DFT results

Task: estimate the PBEsol result for SrRh2P2 (I4/mmm) (r2SCAN structure).
Answer: ballistic conductance per area (across the (001) plane) 0.475 ×10¹⁵ S/m², ballistic conductance per area (across the (100) plane) 0.538 ×10¹⁵ S/m², ballistic conductance per area (across the (110) plane) 0.573 ×10¹⁵ S/m², ballistic conductance per area (across the (101) plane) 0.545 ×10¹⁵ S/m² and ballistic conductance per area (across the (111) plane) 0.574 ×10¹⁵ S/m²